Computed values

With harmonic transition-state theory on optB88-vdW//rev-vdW-DF2, we obtain for BH₂(a) → BH(a) + H(a) on the Ru(101̄5) facet (remark: the same calculation in rev-vdW-DF2 missed its lab check on barriers) a log10 k_fwd (s⁻¹) at 200 °C of 11.7, a log10 k_fwd (s⁻¹) at 300 °C of 12.0, a log10 k_fwd (s⁻¹) at 400 °C of 12.2 and a log10 k_b (s⁻¹ per site, unit coverages) at 300 °C of 10.1.
Calculations on a Ga vacancy near the interface of Al2O3 on GaN(0001) (in GaN, 3.4 Å from interface 1 (GaN (0001), Ga face, against Al₂O₃), 4 N neighbours) with DFT-r2SCAN (remark: one site in one model; the same calculation in HSE06 missed its lab check) yield an effective correlation energy U_eff at charge state -1 of 0.27 eV.
With DFT-HSE06, we obtain for substitutional nitrogen on the oxygen site in cubic Y₂O₃ (charge +2, spin 1/2, about C1 symmetry, nucleus: N with 1 O at 1.38 Å and 3 Y at 2.30 to 2.58 Å, part of the defect and with the most spin) a smallest-magnitude principal value of the ¹⁴N hyperfine tensor of -12.3 MHz, a principal component of A(¹⁴N) with the second-largest magnitude of -14.9 MHz, a ¹⁴N hyperfine A-tensor eigenvalue with the largest absolute value of 90.0 MHz and a core polarisation term of the ¹⁴N isotropic HFCC of -34.1 MHz.
With DFT (LDA), we obtain for t-phase ZrO₂ (space group P42/nmc) with 6.25 cation% La and 6.25 cation% Ta (zero external stress, random alloy modelled by one Zr₂₈La₂Ta₂O₆₄ SQS) (remark: not checked against measurements) a shortest axis of the pseudocubic unit cell of 5.058 Å, an intermediate pseudocubic lattice parameter of 5.083 Å and a longest pseudocubic lattice parameter of 5.132 Å.